1. TaBSe (space group R-3m), (0001) surface: r2SCAN+rVV10 surface energy per unit area 0.21 J/m2
2. Cd2SnSiP4 (space group I-4), (110) surface: r2SCAN surface energy per unit area 0.75 J/m2
3. Nb2FeB2 (space group P4/mbm, no. 127), (100) slab: r2SCAN surface energy per unit area 3.32 J/m2
4. CaPd8 (space group I4/mmm, no. 139), (110) slab: r2SCAN surface energy per unit area 1.44 J/m2
5. Heusler Co2MnSi, (110) slab: r2SCAN surface energy per unit area 2.41 J/m2
6. Dy5Sb2 (space group Cmcm, no. 63), (001) slab: r2SCAN+rVV10 surface energy per unit area 1.20 J/m2
7. Li2Ga7 (space group Cm, no. 8), (010) slab: r2SCAN surface energy per unit area 0.95 J/m2
8. SrIn2As2 (space group P6_3/mmc, no. 194), (10-10) slab: r2SCAN+rVV10 surface energy per unit area 0.77 J/m2
9. Fe8Co2Si (space group C2/m, no. 12), (10-1) slab: r2SCAN surface energy per unit area 2.36 J/m2
10. Tm3Au3Sb4 (space group I-43d), (411) surface: r2SCAN (remark: may be polar) surface energy per unit area 0.94 J/m2
11. Sr10MnRu4O20 (space group I4/mmm, no. 139), (001) slab: r2SCAN surface energy per unit area 0.75 J/m2
12. Li2Ta3N5 (space group C2/m), (102) surface: r2SCAN surface energy per unit area 1.25 J/m2